Calculated properties

At the r²SCAN level, F at the (10-12)[1-210] symmetric tilt grain boundary of hcp Ru (replacing ruthenium 1.7 Å from the grain-boundary plane, one solute atom for every 0.69 nm²) (remark: this method missed its lab check) shows a segregation energy from a substitutional site in bulk Ru (negative if bound) of -0.58 eV.